r2SCAN predicts that CdGa2SiAs4 [I-42m] has an incompressibility of 70 GPa.

r2SCAN gives hexagonal Al5C3N [No. 194] an incompressibility of 180 GPa.

r2SCAN predicts that tetragonal Al4CdAs4S [No. 82] has an incompressibility of 70 GPa.

r2SCAN+rVV10 predicts that monoclinic C6H14N4 [No. 15] has an incompressibility of 12 GPa.